* one Ar atom on free-standing monolayer h-BN with a divacancy, in its physisorption well: HSE06-D3(BJ) on r2SCAN+rVV10 geometries theoretical gap between the filled and empty levels at Γ (in a periodic sheet of 70 atoms) 3.53 eV
* one H2O molecule on free-standing monolayer 1H-MoS2 with one S vacancy in the upper face, in its physisorption well on the upper side: r2SCAN+rVV10 theoretical gap between the filled and empty levels at Γ (in a periodic sheet of 80 atoms) 1.24 eV
* one NH3 molecule on free-standing monolayer h-BN with a six-atom hole (one ring) whose 6 rim atoms each carry one H, in its physisorption well: HSE06-D3(BJ) on r2SCAN+rVV10 geometries (remark: the molecule can also react with the sheet) theoretical gap between the filled and empty levels at Γ (in a periodic sheet of 72 atoms) 5.57 eV
* one N atom on free-standing monolayer h-BN with a single N vacancy, the relaxed defect's two sides differ, and one is called the upper, where it lands from above: HSE06-D3(BJ) on r2SCAN+rVV10 geometries theoretical gap between the filled and empty levels at Γ (in a periodic sheet of 71 atoms) 5.65 eV
* defect-free freestanding 1H-MoSe₂ monolayer with one Ar atom on it, at the transition state for passing through: HSE06-D3(BJ) on r2SCAN+rVV10 geometries theoretical gap between the filled and empty levels at Γ (in a periodic sheet of 81 atoms) 0.96 eV
* one Kr atom on free-standing monolayer h-BN with a triangular nine-atom hole (six B and three N) whose 9 rim atoms each carry one H, at the transition state for passing through: HSE06-D3(BJ) on r2SCAN+rVV10 geometries theoretical gap between the filled and empty levels at Γ (in a periodic sheet of 96 atoms) 5.42 eV
* free-standing monolayer 1H-WS2 with one S vacancy in the upper face, in a periodic sheet of 80 atoms: HSE06-D3(BJ) on r2SCAN+rVV10 geometries theoretical gap between the filled and empty levels at Γ 1.93 eV
* one Ne atom on free-standing pristine monolayer 1T-PtSe2, in its physisorption well: HSE06-D3(BJ) on r2SCAN+rVV10 geometries theoretical gap between the filled and empty levels at Γ (in a periodic sheet of 48 atoms) 1.93 eV